## substitutional In on the P site near the In-terminated InP(001) surface covered with Al2O3, 1.1 Å into the InP from interface 2, the lower cation-terminated (001) face of InP against Al2O3, at a site bonded to 4 In
TASK results
remark: one site in one model; includes a wider rearrangement of the stack; the same calculation in HSE06 missed its lab check
thermodynamic charge-state transition energy (+2/0) from the valence band top of InP: 0.71 eV
thermodynamic charge-state transition energy (0/-1) from the valence band top of InP: 1.00 eV
thermodynamic charge-state transition energy (-1/-2) from the valence band top of InP: 1.51 eV